Within RPBE on rescaled r²SCAN geometries, a substrate-free layer, 1.08 nm thick, parallel to the (010) plane of platinum silicide (PtSi) (space group Pnma) (6 monolayers, 300 K, transport along [001]) (remark: not checked against measurements) is found to have a width-normalized ballistic conductance of 4.86 G₀/nm, a Sharvin conductance per unit cross section GSh/A of 0.344 ×10¹⁵ S/m², a specific ballistic conductance (G/A) divided by its bulk value of 0.895 and a ratio of electrical conductivity to that of the bulk for a common constant relaxation time of 0.535.
Within r²SCAN+rVV10 + SOC, Co substituting for W adjacent to V_S in free-standing monolayer 2H-WS2 (remark: such values missed their lab check) is found to have an E(-/2-) - E_VBM of 2.44 eV, an E_CBM - E(-/2-) of -0.73 eV and an ε(-1/-2) vs. vacuum of -3.29 eV.
Within r²SCAN+rVV10, the reaction Si-N + NH3 → Si-NH2 + H-N of one molecule with one Si-N bond in amorphous Si52N56H16 (a model of Si-rich SiN:H at 13 at.% H concentration) (at one 1.78 Å bond picked as typical, with the attacked Si bonded to 3 N and 1 Si, and the leaving N to 3 Si at angles of 116° and 122° to the bond, with the molecule beside it, before it reacts) (remark: the glass is a bond-switching model) is found to have a Si–N distance for the scissile bond (attacked to departing atom) of 1.79 Å, a d(Si–N) between the attacked atom and the N from the molecule of 3.77 Å, a r(N_mol···H_transferred) of 1.02 Å and a N(leaving)–H(transferred) distance of 4.11 Å.
Within r²SCAN+rVV10, (3-aminopropyl)triethoxysilane adsorbed on amorphous SiO2 surface bearing 4.1 OH groups per nm² (simulation cell cross-section 1.45 nm²) (remark: not checked against measurements; one patch of a glass that a learned potential made; the slab has a lower form) is found to have an energy change on adsorption of the intact molecule (negative if bound) of -1.75 eV.
a shorted capacitor of tetragonal (P4mm) PbTiO3 (001) between Ag(001) electrodes (17 cation planes thick, ending in TiO2, fcc Ag strained to fit the film, abrupt single-domain model, planes counted from the interface that the polarization points away from) was studied in r²SCAN+rVV10 (remark: not checked against measurements; the electrode is strained by up to 5.0%), where its DOS(EF) of cation plane 1 equals 0.026 per eV per cation, its DOS(EF) of cation plane 2 equals 0.0034 per eV per cation, its DOS(EF) of cation plane 3 equals 0.0029 per eV per cation, its DOS(EF) of cation plane 4 equals 0.00012 per eV per cation, its DOS(EF) of cation plane 5 equals 0.00010 per eV per cation and its DOS(EF) of cation plane 6 equals 1.9e-05 per eV per cation.
B_Ge at a Lomer edge dislocation in germanium (Ge) (space group Fd-3m) (Burgers vector 1/2⟨110⟩, line along ⟨110⟩, glide plane (001), core structure: 5/7 ring, one defect per 16.1 Å of line) was studied in r2SCAN (remark: this method missed its lab check in Si; the clean dislocation would itself be charged; the crystal between the cell's cores is strongly sheared), where its Eb to the dislocation (q = -1, Eb > 0 attractive) equals 0.74 eV.
Within RPBE-D3//r²SCAN+rVV10, BCl3 on hydroxylated monoclinic HfO2(001) with 7.6 bridging OH per nm² (adsorbed without dissociation, 0.95/nm²) (remark: not checked against measurements) is found to have an adsorption energy (negative if bound) of -1.50 eV.
Ta on the Sn site (TaSn) in rutile stannic oxide (space group P42/mnm) (+1 charge state, excluding phonon scattering by free carriers, isotropic average) was studied in r²SCAN + T-matrix and Boltzmann transport (remark: this method missed its lab check on dopants that give free carriers; the defect's scattering is probably a little low), where its defect concentration giving ΔκL/κL,0 = −10% at 300 K equals 3.5e+19 cm⁻³ and its defect concentration giving ΔκL/κL,0 = −50% at 300 K equals 6.2e+20 cm⁻³.
*IrF5 → *IrF4 + *F over Ir(111) was studied in r²SCAN+rVV10//rev-vdW-DF2 (remark: the same calculation in rev-vdW-DF2 missed its lab check; further bonds break past the saddle), where its energy barrier for the surface reaction from the adsorbed initial state equals 0.50 eV.
A surface O atom (bonded to 3 Mo, and to Al of the adsorbate; 0.2 Å above the adsorbate-free surface's top heavy atom; one of 2 alike) beside reacted AlCl3 (split into AlCl2 (on O) and Cl (on Mo)) on Mo(110), with half a layer of O in threefold hollows (2×1) (coverage 0.89 per nm²) was studied in r²SCAN+rVV10 (remark: other products may be lower), where its length of the shortest oxygen–molybdenum bond equals 2.10 Å, its max. O-Mo bond distance equals 2.20 Å and its O–Al bond length to the adsorbate equals 1.81 Å.
Within r2SCAN, orthorhombic CuS (space group Cmcm) (r2SCAN structure, axes a < b < c) is found to have an areal ballistic conductance for transport normal to the (001) plane of 0.141 ×10¹⁵ S/m², an areal ballistic conductance for transport normal to the (100) plane of 0.427 ×10¹⁵ S/m², an areal ballistic conductance for transport normal to the (010) plane of 0.419 ×10¹⁵ S/m², an areal ballistic conductance for transport normal to the (110) plane of 0.419 ×10¹⁵ S/m², an areal ballistic conductance for transport normal to the (101) plane of 0.417 ×10¹⁵ S/m² and an areal ballistic conductance for transport normal to the (011) plane of 0.392 ×10¹⁵ S/m².
the gas-phase ion-pair formation e⁻ + GaMe3(NHMe2) → GaMe3⁻ + HNMe2⁺ + e⁻ was studied in r²SCAN-D4//ωB97X-D3(BJ) (remark: not checked against measurements), where its thermodynamic energy threshold E_thr at 0 K equals 8.86 eV.
Within one-shot HSE06 on r²SCAN+rVV10 orbitals and geometries, an unsupported (100) nanosheet comprising 8 cationic layers of t-ZrO2 (P42/nmc) (top and bottom surfaces each with 2 H2O added per 37 Å², Miller indices of the 3.6 × 3.6 × 5.2 Å cell) (remark: not checked against measurements; sensitive to the arrangement of H; the k-mesh can miss a band edge) is found to have a two-surface average ionization energy (IE) of 6.29 eV, an electron affinity χ (two-surface average) of 0.70 eV and a calculated electronic band gap (counting any surface states) of 5.58 eV.
The band of the Mo-F stretch of F bonded to Mo (2 modes per cell) at the reacting site before the step O-MoF5* + H2O → O-MoF4(OH)* + HF (earlier: MoF6 binds at O-H and loses F as HF) on hydroxylated (0001) surface of α-Al2O3 at a bridging OH coverage of 15.3 nm⁻² (supercell cross-section 1.4 nm²) was studied in rev-vdW-DF2 (remark: not checked against measurements), where its infrared intensity I⊥ (per cell, field perpendicular to the surface plane) equals 84 km/mol.
Within r2SCAN, H on O's site in a stack of monoclinic HfO2(010) between Mo(110) electrodes with 5.6 more O per nm² (9.8 Å from the electrode's outer plane at interface 1, in the monoclinic HfO2, at a site bonded to 3 Hf, 9.4×10¹³ per cm²) (remark: one site in one model) is found to have a q at EF of the electrode of 1 e, a defect-to-electrode electron transfer (Bader charge analysis) of 0.38, a qB(H), the net Bader charge of -0.64 e and a d(H–Hf), shortest bond of the H atom of 2.11 Å.
Within PBE0-D3(BJ)//ωB97X-D3(BJ), gaseous Htfac (name: trifluoroacetylacetone (enol)) (remark: not checked against measurements) is found to have an AIE (cation rearranges) of 9.27 eV, a vertical electron affinity (VEA) of 0.33 eV and a first VDE of the corresponding monoanion of 1.28 eV.